With r2SCAN+rVV10, we obtain for Ba2ZnBiN (P2_1/m) a volume of 29.2 Å³ per atom.

With r2SCAN+rVV10, we obtain for the (111) surface of C15 Laves phase BaPd2 (Fd-3m) (another cut) a surface energy of 1.08 J/m².